First-principles data

Compound, Case, Method, Smallest bond length between O of the adsorbate and Mo of the surface [Å], Maximum C-H bond length within the adsorbate [Å], d_C–O of the adsorbed species [Å], d_O–H of the adsorbed species [Å]
CH3OH on F-precovered Mo(110) (7.1 F/nm²), 1.12 nm² cell, rev-vdW-DF2, 2.31, 1.10, 1.46, 1.00